DFT (r2SCAN) gives Hf2N4YZr (R-3m, No. 166) a magnetization M of 0.0 μB per atom.
DFT (r2SCAN) predicts that a (01-11) slab of AlZn2 (P-3m1, No. 164) has a workfunction of 4.1 eV.
r2SCAN+rVV10 predicts that Bi4Sc5Te (I4/m, No. 87) has a ΔEf of -1.0 eV per atom.
DFT (r2SCAN) gives baddeleyite-type titania (P21/c, No. 14) a ΔEf of -3.3 eV per atom. Measurements on TiO2 (phase not stated) find a formation enthalpy of -939.7 kJ/mol (298.15 K).